## Sr2CaBiO6 (R-3)
hybrid DFT (HSE06) results
computed band gap: 0.0 eV

## CaAgSb (Pnma)
hybrid DFT (HSE06) results
computed band gap: 0.4 eV